Simulation summary

Crystal  Space group  Theory  Remark  Formation energy referenced to the Cm phases of Ge₂Sb₂Te₅ and Ge₂Bi₂Te₅ [meV/atom]
BiGe₂SbTe₅  Cm, #8  hybrid DFT (HSE06)  doubtful: it includes the strain energy of another functional's geometry  1.140
BiGe₄Sb₃Te₁₀  Pm, #6  DFT (PBEsol)  doubtful: the k-mesh, or the interpolation on it, may be too coarse  1.241